First-principles data

r2SCAN run on Cu5Au6Ge (Cmmm, #65) finished: electric field gradient (EFG) V_zz at germanium nuclei = -0.96 ×10²¹ V/m², η_Q(Ge) = 0.79, magnitude of the Ge quadrupole coupling constant = 4.57 MHz, highest-frequency Ge NQR line = 0.722 MHz